Simulation summary

Task: estimate the hybrid DFT (HSE06) result for an As–Zn defect pair (As$_{\mathrm{Si}}$–Zn$_{\mathrm{Si}}$) in Si (charge +1, spin 1, about C3v symmetry, nucleus: Si with 4 Si at 2.36 to 2.37 Å, 5.94 Å from the atom with the most spin, mean of 6 alike) (remark: the ground state is unsure; probably depends on the cell's size; the isotropic part lacks core polarization).
Answer: Fermi-contact hyperfine coupling a for silicon-29 -3.92 MHz and b(²⁹Si) (A∥ = a + 2b) -2.39 MHz